First-principles data

1. gaseous Co(allyl)(CO)⁻, doublet, anion of: (allyl)(carbonyl)cobalt: ωB97X-D3(BJ) energy of zero-point vibrations 2.074 eV
2. gaseous ZrF2(NMe2)2, name: bis(dimethylamido)difluorozirconium: ωB97X-D3(BJ) energy of zero-point vibrations 4.568 eV
3. gaseous NClBr⁺, singlet, cation of: bromochloronitrogen: ωB97X-D3(BJ) energy of zero-point vibrations 0.123 eV
4. gaseous Ni(CO)3(py)⁻, doublet, anion of: tricarbonyl(pyridine)nickel: ωB97X-D3(BJ) energy of zero-point vibrations 2.994 eV
5. gaseous WS3⁺, doublet, cation of: tungsten trisulfide: ωB97X-D3(BJ) energy of zero-point vibrations 0.109 eV
6. gaseous GeMe3(OPh)⁻, doublet, anion of: trimethyl(phenoxy)germane: ωB97X-D3(BJ) (remark: the ion is at best metastable) energy of zero-point vibrations 5.482 eV
7. gaseous LaH2(OH)⁺, doublet, rearranged, cation of: dihydrido(hydroxo)lanthanum: ωB97X-D3(BJ) energy of zero-point vibrations 0.732 eV, lowest harmonic frequency 129 cm^-1, ω<sub>max</sub> (harmonic) 3990 cm^-1
8. gaseous CuCl(C2H4), name: chloro(ethylene)copper: ωB97X-D3(BJ) energy of zero-point vibrations 1.497 eV, lowest harmonic frequency 80 cm^-1, ω<sub>max</sub> (harmonic) 3257 cm^-1
9. gaseous AlMe2Et⁺, doublet, cation of: ethyldimethylaluminium: ωB97X-D3(BJ) energy of zero-point vibrations 3.651 eV
10. gaseous AlCl(OiPr), name: chloro(isopropoxo)aluminium: ωB97X-D3(BJ) energy of zero-point vibrations 2.738 eV
11. gaseous RuF(CO)3, name: tricarbonylfluororuthenium: ωB97X-D3(BJ) energy of zero-point vibrations 0.730 eV, lowest harmonic frequency 67 cm^-1, ω<sub>max</sub> (harmonic) 2259 cm^-1
12. gaseous ScOF, name: fluorooxoscandium: ωB97X-D3(BJ) energy of zero-point vibrations 0.112 eV